Computed values

crystal	space group	theory	incompressibility [GPa]	observed
La2InTe	R-3m	r2SCAN+rVV10	51	-
Mn7Si3O14	P21	r2SCAN+U	114	-
BiIn2S4	Imma	r2SCAN+rVV10	61	-
erbium oxyfluoride	R-3m	DFT (r2SCAN)	157	-
hcp zirconium	-	DFT (PBEsol)	99	bulk modulus = 89.8 GPa
Hf3Mn8Al	P3m1	DFT (r2SCAN)	85	-
YRh2Ge2	I4/mmm	DFT (r2SCAN)	145	-
LaAsP4	P21/m	DFT (r2SCAN)	59	-
CaYSi2	Amm2	DFT (r2SCAN)	74	-
HfTi3CN3	R3m	DFT (r2SCAN)	273	-
LiRu2O6	P42/mnm	DFT (r2SCAN)	162	-
TaVC2	R-3m	DFT (r2SCAN)	289	-